We ran HSE06 on trigonal Ca9Sn3O2 (space group P-3m1) and found that its computed least direct gap is 0.63 eV. We ran HSE06 on Rb2Mg2Si2O7 (space group P-31m) and found that its computed least direct gap is 7.03 eV. We ran PBE0 on Na2ZrF6 (space group P21/c) and found that its computed least direct gap is 9.68 eV, its computed band gap with spin-orbit coupling is 9.68 eV, its density is 3.41 g/cm³ and its energy above competing phases is -6 meV/atom. When Zn2OTe (space group I-42d) is calculated with HSE06, the computed least direct gap is 1.42 eV. We ran HSE06 on fergusonite YNbO4 and found that its computed least direct gap is 5.30 eV. In experiments on it, the band gap is 4.1 eV. We ran HSE06 on trigonal AlGeO3 (space group P-31m) and found that its computed least direct gap is 3.92 eV. When rhombohedral Sn2Te3 (space group R-3) is calculated with HSE06, the computed least direct gap is 0.39 eV. When orthorhombic SrCdGa4O8 (space group Imm2) is calculated with HSE06, the computed least direct gap is 4.04 eV.